Calculated properties

At the HSE06 on r²SCAN geometries level, an O atom (bonded to 2 In and 1 Zn; 2.84 Å from the defect) at interstitial H (charge +1; as a hydroxyl; nearest metals Ga at 2.3 Å, Zn at 2.6 Å, Zn at 2.7 Å, Ga at 2.9 Å and In at 3.1 Å) in a-InGaZnO$_4$ at a low density of 5.53 g/cm³ (remark: such values missed their lab check; a learned potential made the glass) shows a ¹⁷O quadrupolar coupling constant C_Q of 5.10 MHz.
According to HSE06 on r²SCAN geometries, an O atom (neighbours Ga at 1.80 Å (which has 4 O), In at 2.05 Å (5 O), Zn at 2.18 Å (5 O); 2.7 Å from the defect) at interstitial H (charge -1; as H on metal; nearest metals Zn at 1.6 Å, Ga at 1.8 Å, Zn at 2.8 Å, Zn at 2.9 Å and Ga at 2.9 Å) in amorphous mixed oxide of indium, gallium and zinc in the atomic proportions 1:3:2 (remark: such values missed their lab check; a learned potential made the glass; usually not the lowest form at this charge) has a ¹⁷O quadrupolar coupling constant C_Q of 5.42 MHz and an electric-field-gradient (EFG) asymmetry η of 0.57.
According to HSE06 on r²SCAN geometries, an O atom (bonded to 2 In and 2 Zn at 1.98 to 2.25 Å) in amorphous In-Ga-Zn oxide (In:Ga:Zn = 4:2:3) (defect-free, quenched sample 3) (remark: such values missed their lab check; a learned potential made the glass; the sign means little, as η is near 1) has a ¹⁷O quadrupolar coupling constant C_Q of -2.29 MHz.
At the r2SCAN level, an O atom (bonded to 3 In and 1 Zn; 3.19 Å from the defect) at an O vacancy holding two H (charge 0; as two H on metals; the missing O was bonded to 2 In and 1 Zn; nearest metals Zn at 1.9 Å, In at 2.0 Å, In at 2.1 Å, In at 3.1 Å and In at 3.4 Å) in amorphous In-Zn oxide (In:Zn = 1:1) (remark: such values missed their lab check; a learned potential made the glass; includes a lasting rearrangement of the glass) shows a ¹⁷O quadrupolar coupling constant C_Q of 2.40 MHz and an electric-field-gradient (EFG) asymmetry η of 0.83.
At the LAK on r²SCAN geometries level, an O atom (bonded to 2 In and 1 Zn at 1.95 to 2.14 Å) in amorphous mixed oxide of indium, gallium and zinc in the atomic proportions 5:1:3 (defect-free, melt-quenched sample 2) (remark: such values missed their lab check; a learned potential made the glass) shows a ¹⁷O quadrupolar coupling constant C_Q of 4.28 MHz.
At the r2SCAN level, an O atom (bonded to 3 In; 3.78 Å from the defect) at an O vacancy holding one H (charge -1; as H on metal; the missing O was bonded to 4 In; nearest metals In at 2.2 Å, In at 2.2 Å, In at 2.2 Å, In at 2.3 Å and In at 3.6 Å) in amorphous mixed oxide of indium, gallium and zinc in the atomic proportions 10:1:1 (remark: such values missed their lab check; a learned potential made the glass; it may ionize in a larger cell; metals trap two of the electrons, and in HSE06 such forms are almost never as stable as charge +1) shows a ¹⁷O quadrupolar coupling constant C_Q of 4.30 MHz and an electric-field-gradient (EFG) asymmetry η of 0.18.
At the r2SCAN level, an O atom (bonded to 2 In, 1 Ga and 1 Zn; 2.22 Å from the defect) at interstitial H (charge -1; as a hydroxyl; nearest metals Zn at 2.4 Å, Zn at 2.5 Å, In at 2.6 Å, In at 2.6 Å and In at 3.1 Å) in amorphous In-Ga-Zn oxide (In:Ga:Zn = 5:1:6) (remark: such values missed their lab check; a learned potential made the glass; it may ionize in a larger cell; metals trap two of the electrons, and in HSE06 such forms are almost never as stable as charge +1; includes a lasting rearrangement of the glass) shows a ¹⁷O quadrupolar coupling constant C_Q of 2.81 MHz and an electric-field-gradient (EFG) asymmetry η of 0.76.
According to HSE06 on r²SCAN geometries, an O atom (bonded to 4 Zn; 2.60 Å from the defect) at interstitial H (charge -1; as a hydroxyl; nearest metals Ga at 2.3 Å, Zn at 2.4 Å, Ga at 2.7 Å, Ga at 2.8 Å and Zn at 2.9 Å) in gallium zinc oxide (amorphous, 1 Ga per 2 Zn) (remark: such values missed their lab check; a learned potential made the glass; metals trap two of the electrons, and in HSE06 such forms are almost never as stable as charge +1) has a ¹⁷O quadrupolar coupling constant C_Q of 5.44 MHz.